DFT results

PBE0@PBE run on Bi1 Sb1 Te3 (space group R3m), sheet, N = 2 layers (remark: doubtful) finished: conduction band minimum below the vacuum level = 3.94 eV
vdW-DF-cx run on Ti (space group Im-3m) finished: average DOS within approximately ±0.4 eV of the Fermi level = 2.148 states/eV per atom
PBEsol run on BaSr2Ti3O9 (space group P-3m1), neutral O vacancy (site 1 of 2), 30-atom cell, from the pure elements finished: energy of formation = 5.27 eV
PET-MAD-S 1.6 (machine-learned potential) run on As7 Ga2 In6 N1 (space group Pm) finished: highest zone-center phonon frequency of the computed cell = 530.0 cm^-1
r2SCAN run on Bi1 Br4 O4 Sb3, sheet finished: average nearest-neighbor distance = 2.524 angstrom, out-of-plane distance between the outermost atoms = 5.681 angstrom, unit-cell edge length a = 5.415 angstrom, mean interatomic distance between bismuth and its 4 nearest neighbouring atoms = 2.387 angstrom, mean interatomic distance between antimony and its 4 nearest neighbouring atoms = 2.236 angstrom
r2SCAN run on rhombohedral lanthanum aluminate finished: unit-cell edge length a = 5.364 angstrom, lattice parameter c = 13.10 angstrom; vs observed: a = 3.793 Å (perovskite, pseudocubic lattice parameter)
LDA run on zinc metastannate (ZnSnO3) (space group C2/m), (001) facet, film thickness 11.6 Å finished: conduction band minimum below the vacuum level = 6.35 eV
optB88-vdW run on (010)-oriented C3 Hf1 Ta2 surface (space group Immm), film thickness 9.0 Å finished: average DOS within approximately ±0.2 eV of the Fermi level = 0.188 states/eV per atom
PBE run on w-aluminum nitride, Ge substituting for N, +2.4% (0001) epitaxial strain, dopant fraction 1/24 (remark: doubtful: it includes the strain energy of another functional's geometry) finished: energy of substitution = 7.68 eV
PBEsol+D3(BJ) run on ordered Ga0.5Al0.5N (space group Pmn2_1), C substituting for N (next to 3 Al and 1 Ga), site fraction 1/16 finished: computed largest energy gap near the Fermi level = 2.524 eV, computed HOMO-LUMO energy gap ΔEHL = 0.086 eV
r2SCAN run on ordered In0.75Al0.25N (space group Pm), Ge substituting for Al, site fraction 1/4 finished: energy of substitution = 3.07 eV
PBEsol run on (100)-oriented La1 Sb1 Te1 surface (space group P4/nmm), film thickness 6.6 Å (remark: doubtful) finished: average DOS within approximately ±0.2 eV of the Fermi level = 0.829 states/eV per atom